AuIn (space group P4/mmm, #123) (+2% [001] uniaxial strain) was studied in revPBE+D3(BJ) (remark: doubtful), where its ⟨v<sub>F</sub>⟩ equals 12.27 10⁵ m/s. L11 NiCu was studied in DFT (PBEsol), where its ⟨v<sub>F</sub>⟩ equals 3.490 10⁵ m/s. fcc aluminum was studied in DFT (PBE) (remark: doubtful), where its ⟨v<sub>F</sub>⟩ equals 14.55 10⁵ m/s. Mo<sub>2</sub>RuCo (space group P3m1, #156) was studied in DFT (LDA), where its ⟨v<sub>F</sub>⟩ equals 3.225 10⁵ m/s, its spin polarization around the Fermi energy equals -8.95 % and its highest spin moment of any atom equals 0.742 μB.